Computed values

Ti2CSb (R-3m, no. 166), (11-20) surface, 6.4 Å thick layer
functional: SevenNet-l3i5 (machine-learned potential)
surface energy γ: 1.5 J/m2

K4MgCdSn2 (P-6m2, no. 187), (11-20) surface, 5.2 Å thick layer
functional: PET-MAD-S 1.6 (machine-learned potential)
surface energy γ: 0.2 J/m2